Calculated properties

Q: What does r2SCAN with HSE06 band edges give for F substituting for O (F$_{\mathrm{O}}$) in Ca$_3$SbBO$_3$ [P6$_3$/mmc] (in the growth environment that most promotes this defect) (remark: further charges may be stable)?
A: The formation energy with Fermi level at valence band top (charge +1) is 0.24 eV, the formation energy with Fermi level at valence band top (charge 0) is 2.71 eV and the formation energy with Fermi level at valence band top (charge -1) is 4.99 eV.

Q: What does r2SCAN with HSE06 band edges give for P on Zr's site in HfZrO4 [Cmmm] (in the growth that favours it most)?
A: The formation energy with Fermi level at valence band top (charge 0) is 3.85 eV and the formation energy with Fermi level at valence band top (charge -1) is 6.83 eV.

Task: estimate the r2SCAN+rVV10 with HSE06 band edges result for Li substituting for Sr (Li$_{\mathrm{Sr}}$) in SrAl$_2$Se$_4$ [Cccm] (in the growth environment that most promotes this defect) (remark: further charges may be stable).
Answer: formation energy with Fermi level at valence band top (charge 0) 1.45 eV and formation energy with Fermi level at valence band top (charge -1) 2.06 eV

Task: estimate the r2SCAN with HSE06 band edges result for a P vacancy (V$_{\mathrm{P}}$) in ordered Ga$_{0.5}$Al$_{0.5}$P [R3m] (Wyck. 3a, frac. coords. 0 0 0.62, most defect-favoring growth limit) (remark: further charges may be stable).
Answer: formation energy with Fermi level at valence band top (charge -3) 8.97 eV

Task: estimate the r2SCAN with HSE06 band edges result for a native S interstitial (S$_{\mathrm{i}}$) in HgZn$_2$S$_3$ [Fdd2] (in the growth environment that most promotes this defect).
Answer: formation energy with Fermi level at valence band top (charge +2) 0.87 eV, formation energy with Fermi level at valence band top (charge +1) 1.12 eV, formation energy with Fermi level at valence band top (charge 0) 1.71 eV and formation energy with Fermi level at valence band top (charge -2) 6.87 eV

Task: estimate the r2SCAN with HSE06 band edges result for a native O interstitial (O$_{\mathrm{i}}$) in double perovskite La$_2$MgPtO$_6$ (in the growth environment that most promotes this defect) (remark: further charges may be stable).
Answer: formation energy with Fermi level at valence band top (charge 0) 2.88 eV, formation energy with Fermi level at valence band top (charge -1) 5.24 eV and formation energy with Fermi level at valence band top (charge -2) 7.25 eV

Q: What does r2SCAN with HSE06 band edges give for Ni substituting for Ga (Ni$_{\mathrm{Ga}}$) in calcium gallate [Pna2$_1$] (Wyck. 4a, frac. coords. 0.15 0.24 0.35, most defect-favoring growth limit) (remark: further charges may be stable)?
A: The formation energy with Fermi level at valence band top (charge +1) is -0.04 eV, the formation energy with Fermi level at valence band top (charge 0) is 1.15 eV, the formation energy with Fermi level at valence band top (charge -1) is 4.07 eV and the formation energy with Fermi level at valence band top (charge -2) is 9.28 eV.

Task: estimate the r2SCAN with HSE06 band edges result for N on Ge's site in Ge7Si9 [Pm] (site 1b at 0.38 0.5 1.0, in the growth that favours it most).
Answer: formation energy with Fermi level at valence band top (charge 0) 3.67 eV, formation energy with Fermi level at valence band top (charge -1) 4.23 eV and formation energy with Fermi level at valence band top (charge -2) 5.75 eV

Q: What does r2SCAN+rVV10 with HSE06 band edges give for interstitial Te in AgCuAl2Te4 [I-42m] (in the growth that favours it most)?
A: The formation energy with Fermi level at valence band top (charge +2) is 1.99 eV, the formation energy with Fermi level at valence band top (charge +1) is 1.78 eV, the formation energy with Fermi level at valence band top (charge 0) is 2.23 eV, the formation energy with Fermi level at valence band top (charge -1) is 3.84 eV and the formation energy with Fermi level at valence band top (charge -2) is 5.31 eV.

Task: estimate the r2SCAN+rVV10 with HSE06 band edges result for interstitial Se in trigonal Se [P3121] (in the growth that favours it most) (remark: further charges may be stable).
Answer: formation energy with Fermi level at valence band top (charge 0) 0.94 eV

Q: What does r2SCAN with HSE06 band edges give for Al substituting for Zn (Al$_{\mathrm{Zn}}$) in Zn$_2$OS [I-42d] (in the growth environment that most promotes this defect)?
A: The formation energy with Fermi level at valence band top (charge +1) is -0.22 eV and the formation energy with Fermi level at valence band top (charge 0) is 2.31 eV.

Task: estimate the r2SCAN+rVV10 with HSE06 band edges result for Mg substituting for Na (Mg$_{\mathrm{Na}}$) in Na$_4$HgP$_2$ [R-3m] (growth environment most conducive to this defect, lattice site 6c (0, 0, 0.21)) (remark: further charges may be stable).
Answer: formation energy with Fermi level at valence band top (charge +1) 0.12 eV